revPBE+D3(BJ) predicts that zinc-blende CdSe has a bulk modulus K of 52 GPa. Experimentally, CdSe (P63mc) has a bulk modulus of 53 GPa. HSE06@PBE predicts that Na replacing Li in LiF2H (R-3m, No. 166) (1 out of 16) has a computed largest energy gap near the Fermi level of 10.12 eV and a computed HOMO-LUMO energy gap ΔE_HL of 10.12 eV. PET-MAD-S 1.6 (machine-learned potential) predicts that ordered Hf0.8Zr0.2C (Immm, No. 71) has a G_VRH of 171.5 GPa, a Young's modulus (Voigt–Reuss–Hill average) of 406.5 GPa, a frequency of the highest optical mode at Γ in the computed cell of 629.1 cm-1, a Poisson's ratio ν_H in the Hill approximation of 0.185, a longitudinal sound velocity v_l (polycrystalline) of 6.245 km s⁻¹ and a polycrystalline shear wave velocity of 3.883 km s⁻¹. SevenNet-l3i5 (machine-learned potential) predicts that Sc4In2AlGa3N10 (Cm) has a G_VRH of 80.73 GPa, a Young's modulus (Voigt–Reuss–Hill average) of 212.9 GPa, a frequency of the highest optical mode at Γ in the computed cell of 666.2 cm-1, a ΔE_mix vs. R-3m Sc2InAl2N5 and R-3m Sc2InGa2N5 of 2.663 meV atom⁻¹, a Poisson's ratio ν_H in the Hill approximation of 0.319 and a longitudinal sound velocity v_l (polycrystalline) of 7.168 km s⁻¹. HSE06+D3(BJ) gives a sheet of Bi3SbTe6 (Cm) (2 layers) a CBM depth below vacuum of 4.34 eV. r2SCAN predicts that a neutral interstitial H atom in alpha-VSO5 (P4/n, No. 85) (vs. pure elements, 28 atoms/cell) has a defect formation energy of -0.42 eV. PBE gives chalcopyrite CdSiAs2(110) (4.2 Å thick) a specific surface energy of 0.43 J/m^2. r2SCAN+D3(BJ) gives a nanosheet of InSbSe3 (C2/m, No. 12) (1 monolayer) a cleavage energy E_cl of 0.32 J/m^2. PBE predicts that Mg(10-11) (R-3m, No. 166) (11.0 Å thick) has a specific surface energy of 0.60 J/m^2. Measurements on Mg (P63/mmc) find a mean surface energy of 0.79 J/m². LDA predicts that a neutral Ga vacancy in In3GaSe3S (P3m1) (32-atom cell, from the pure elements) (remark: doubtful: it includes the strain energy of another functional's geometry) has a defect formation energy of 2.41 eV. PBEsol predicts that Se replacing P in wurtzite AlP (P6_3mc, No. 186) (1 out of 18) has an energy of substitution of 0.57 eV. SevenNet-l3i5 (machine-learned potential) predicts that Cs2PbSnBr6 (P4/mmm, No. 123) has an average volume per atom of 42.2 Å³ per atom. rev-vdW-DF2 predicts that FeI2 (P-3m1, No. 164) has a unit-cell edge length a of 3.961 Å and a unit cell dimension c of 6.716 Å. When it is measured, a = 4.04, c = 6.75 Å (CdI2 type). PBEsol gives a neutral vacant W site in a sheet of WSe2 (36-atom simulation cell) a vertical distance between the top and bottom atoms of 3.368 Å, an average outward movement of the atoms coordinating the defect site of -0.022 Å and a max. displacement of host atoms of 0.047 Å. PBEsol predicts that a neutral interstitial O atom in Zr3NbN4 (Cmmm, No. 65) (32-atom simulation cell) has a max. displacement of host atoms of 0.321 Å. PBE gives NbPS(001) (Immm, No. 71) (12.0 Å thick) a WF of 5.07 eV. PBE+D3(BJ) gives Si replacing Al in AlB2P2As (Imm2, No. 44) (1 out of 5) (remark: doubtful: it includes the strain energy of another functional's geometry) an energy of substitution of 1.03 eV. PET-MAD-S 1.6 (machine-learned potential) gives Hg2AsI (R3m, No. 160) a ΔH_f of -0.16 eV/atom. LDA predicts that the (11-20) surface of hexagonal diamond Si (P63/mmc) (9.5 Å film, hydrogen-capped) has a centre-to-centre vertical distance between the film's highest and lowest atoms other than hydrogen of 7.582 Å and a minimum interatomic distance excluding H atoms of 2.332 Å. PBEsol gives the (100) surface of MgFeF4 (Cmmm) (10.0 Å film) a largest local magnetic moment (spin contribution) of 3.454 Bohr magnetons. HSE06@PBE predicts that tetragonal SrSnO3 has a computed VBM–CBM gap of 3.39 eV. Experiment gives SrSnO3 (Pnma) an optical gap of 3.88 eV (298 K, direct allowed transition, undoped, UV-visible absorption). r2SCAN gives rutile VO2(100) (P4_2/mnm, No. 136) (6.9 Å thick) (remark: doubtful: it includes the strain energy of another functional's geometry) a specific surface energy of 0.78 J/m^2. PBEsol gives In substituting for Hg in MgCdHgS3 (P3m1) (1 in 4) an energy of substitution of -0.23 eV. PBE gives A7 Sb(10-11) (10.8 Å thick) a WF of 4.51 eV. Experimentally, Sb (R-3m) has a work function of 4.7 eV.